Crystal	Symmetry	Method	Volume [Å³/atom]
Y₂Mg₃Ru₂	C2/m	DFT (r2SCAN)	21.8